| Crystal | Method | Remark | Perpendicular height of the F atom above the sheet's outermost atomic plane for q = +1 [angstrom] | Bader partial charge on the F atom, cell charge +1 [e] | M$_{tot}$ (spin only, q = -1) [Bohr magnetons] | Shortest F–Zr bond length, charge state -1 [angstrom] | Perpendicular height of the F atom above the sheet's outermost atomic plane for q = -1 [angstrom] | Bader partial charge on the F atom, cell charge -1 [e] |
|---|---|---|---|---|---|---|---|---|
| F adatom on freestanding monolayer 1T-ZrS$_{2}$ | DFT-HSE06 | such sites, shapes and spins missed their lab check | 1.47 | -0.67 | 0.0 | 1.92 | 1.26 | -0.70 |